Formula & Space group & System & Method & Remark & Result \\
\hline
Au2PdCuIn2 & P-4m2 & - & PBEsol+SOC & - & density of electronic states g(E) within roughly 0.2 eV on either side of the Fermi level 0.366 states/eV per atom \\
Fr2PdH6 & #225 & - & r²SCAN+SOC & - & effective mass of electrons 1.07 m_e \\
Ti3Cu4 & #139 & - & r²SCAN+rVV10 & - & total magnetic moment per atom 0.1 μ_B/atom \\
SrCaZn2Cl8 & #82 & [001]–[110] shear strain: +3.6% & optB88-vdW & - & calculated bandgap energy 4.3 eV \\
Mo3As & #223 & - & DFT (LDA) & - & formation energy -0.1 eV atom⁻¹ \\
CeCo2P2 & I4/mmm & - & MACE-MPA-0 (machine-learned potential) & - & volume per atom 14 Å^3/atom \\
HfSi2GeO8 & #71 & - & DFT-r2SCAN & - & directional harmonic mean hole mass ⟨1/mh*⟩⁻¹ 1.555 m_e \\
Zn3Ga2Se6 & R3 & +2% uniaxial strain along [0001], other dimensions held & DFT-HSE06 & - & calculated bandgap energy 2.2 eV \\
MgCd3S4 & #156 & uniaxial [0001] strain of -1.5% & DFT-PBEsol & - & strain energy per atom 1.043 meV/atom; uniaxial stress (+ tensile, − compressive) -0.906 GPa \\
PdSnBi2 & Cmmm & on the lattice of PdSnSb2 & DFT-r2SCAN & - & density of electronic states g(E) within roughly 0.2 eV on either side of the Fermi level 0.520 states/eV per atom \\
Mg2Cd4S3Se3 & #156 & +2% (0001) biaxial strain & DFT-r2SCAN & - & strain energy per atom 5.603 meV/atom; average in-plane normal stress (+ tensile, − compressive) 1.680 GPa \\
AgZnGaSe3 & #8 & - & DFT-PBEsol & - & volume per atom 24 Å^3/atom \\
Li2HgSiS2Se2 & #5 & - & SCAN & doubtful: it includes the strain energy of another functional's geometry & formation energy -0.9 eV atom⁻¹ \\
MgMoAu2 & #123 & - & TM & - & volume per atom 16 Å^3/atom \\
PbCdSn2Sb4 & #82 & +0.8% (001) biaxial strain & DFT-PBEsol & without LO-TO splitting & maximum zone-center phonon frequency (no LO-TO splitting) 166 cm⁻¹ \\
ThNBr & P4/nmm & -1.5% biaxial strain in the (001) plane & r²SCAN+D3(BJ) & - & strain energy per atom 4.125 meV/atom; average in-plane normal stress (+ tensile, − compressive) -2.027 GPa \\